Y₄ZnAl₃ (space group P4/mmm), (110) facet, 7.5 Å thick / HSEsol (remark: doubtful: it includes the strain energy of another functional's geometry) / surface energy: 1.30 J/m²
W₄Mo₃ (space group C2/m), (001) facet, 15.6 Å thick / PBEsol / surface energy: 4.07 J/m²
Y₃AuZn₂ (space group P3̄m1), (112̄0) facet, 10.0 Å thick / r2SCAN / surface energy: 1.10 J/m²
MgPbSnSe₃ (space group P3m1), (112̄0) facet, 6.2 Å thick / HSE06 / surface energy: 0.43 J/m²